First-principles data

r2SCAN meta-GGA run on scandium aluminum fluoride ScAlF6 (R-3, #148) finished: effective mass of holes in the a–b plane = 6.9 m0, effective hole mass along the crystallographic c axis = 5.9 m0
r2SCAN+U run on calcium titanium vanadium oxide CaTiVO5 (C2/c, #15) finished: effective hole mass parallel to b = 1.9 m0, hole mass 14° off the bc-plane normal = 2.1 m0, hole effective mass at 14 degrees from the crystallographic c direction = 5.9 m0
r2SCAN+rVV10 run on K5OI2Br (Immm, #71) finished: m_h* (∥ a) = 0.67 m0
r2SCAN+rVV10 run on C10H8N2O3S (P-1, #2) finished: hole mass 3° off [110] = 3.6 m0, effective mass of holes at 6° to the ab-plane normal = 8.3 m0, hole mass 7° off [1−10] = 36 m0
r2SCAN meta-GGA run on Ba3(SeO3)2Br2 (C2/c, #15) finished: effective hole mass along the crystallographic c axis = 2.8 m0, hole effective mass along a* = 42 m0
r2SCAN+rVV10 run on lutetium silver chloride LuAg3Cl6 (R-3, #148) finished: effective mass of holes in the a–b plane = 2.2 m0, effective hole mass along the crystallographic c axis = 4.7 m0
r2SCAN+U run on sodium manganese chromium oxide Na3MnCr2O6 (C2/m, #12) finished: hole effective mass at 3° from the a axis = 14 m0, effective hole mass parallel to b = 16 m0
r2SCAN meta-GGA run on MgBeH4 (I41/amd) finished: effective mass of holes in the a–b plane = 1.1 m0, effective hole mass along the crystallographic c axis = 0.64 m0
r2SCAN meta-GGA run on barium actinium iridium oxide Ba2AcIrO6 (C2/m, #12) finished: effective hole mass parallel to b = 1.8 m0, hole effective mass at 2 degrees from the crystallographic c direction = 2.7 m0, hole mass 2° off the bc-plane normal = 42 m0
r2SCAN+rVV10 run on Ba2MgIn2P4 (C2/m) finished: hole effective mass at 3 degrees from the crystallographic c direction = 0.24 m0, effective hole mass parallel to b = 4.4 m0, hole mass 3° off the bc-plane normal = 5.8 m0
r2SCAN meta-GGA run on sodium lead scandium oxide NaPb2ScO6 (R3, #146) finished: effective mass of holes in the a–b plane = 6.0 m0, effective hole mass along the crystallographic c axis = 5.9 m0
r2SCAN+rVV10 run on RaSe3 (P-421m) finished: effective mass of holes in the a–b plane = 1.9 m0, effective hole mass along the crystallographic c axis = 2.0 m0
r2SCAN+rVV10 run on strontium tin telluride SrSn5Te6 (C2/m, #12) finished: effective mass of holes at 3° to the ab-plane normal = 0.081 m0, effective hole mass parallel to b = 0.13 m0, hole effective mass at 3° from the a axis = 0.21 m0
r2SCAN meta-GGA run on rubidium zirconium tungsten oxide Rb2ZrW3O12 (C2, #5) finished: hole effective mass at 9° from the a axis = 1.6 m0, effective hole mass parallel to b = 5.8 m0, effective mass of holes at 9° to the ab-plane normal = 8.2 m0
r2SCAN+rVV10 run on rubidium silver tin telluride Rb2Ag2SnTe4 (Fmm2, #42) finished: m_h* (∥ a) = 0.28 m0, effective hole mass along the crystallographic c axis = 1.2 m0, effective hole mass parallel to b = 2.2 m0
r2SCAN+rVV10 run on Sr3InAs3 (Pnma) finished: effective hole mass parallel to b = 0.26 m0, effective hole mass along the crystallographic c axis = 0.89 m0, m_h* (∥ a) = 1.2 m0
r2SCAN meta-GGA run on erbium gallium sulfide Er3GaS6 (Cmc21, #36) finished: m_h* (∥ a) = 0.36 m0, effective hole mass along the crystallographic c axis = 0.93 m0, effective hole mass parallel to b = 37 m0
r2SCAN meta-GGA run on lanthanum molybdenum nitride LaMoN3 (Pm, #6) finished: [101] hole mass = 0.66 m0, effective hole mass parallel to b = 0.70 m0, hole mass 2° off [10−1] = 33 m0
r2SCAN+U run on strontium nickel fluoride Sr2NiF8 (C2/m, #12) finished: effective hole mass along the crystallographic c axis = 1.6 m0
r2SCAN+rVV10 run on rubidium silver lanthanum bromide RbAgLaBr5 (C2/c, #15) finished: hole mass 17° off [10−1] = 2.5 m0, effective hole mass parallel to b = 5.3 m0, hole mass 9° off [101] = 5.3 m0
r2SCAN meta-GGA run on barium niobium fluoride BaNbF6 (R-3m, #166) finished: effective mass of holes in the a–b plane = 28 m0
r2SCAN+rVV10 run on lithium samarium dysprosium telluride Li3Sm2DyTe6 (C2/m, #12) finished: m_h* (⊥ ab plane) = 0.25 m0, effective hole mass parallel to b = 1.4 m0, m_h* (∥ a) = 1.4 m0
r2SCAN+rVV10 run on C8H10N4NiO6S2 (P-1) finished: hole effective mass at 3 degrees from the crystallographic c direction = 1.2 m0, hole mass 17° off [110] = 2.1 m0, hole mass 8° off [1−10] = 8.3 m0
r2SCAN+rVV10 run on RbSmS2 (R-3m) finished: effective mass of holes in the a–b plane = 0.65 m0, effective hole mass along the crystallographic c axis = 4.0 m0